{"formula": "CrSi (chromium monosilicide)", "sg": "P2₁3", "case": "(001)-oriented surface, 11.4 Å slab", "xc": "PBEsol", "remark": "doubtful", "surface energy per unit area [J m-2]": 2.54}
{"formula": "N₃V₂(101̄0) slab", "sg": "P3̄m1", "case": "4.8 Å slab", "xc": "PBEsol", "surface energy per unit area [J m-2]": 2.27}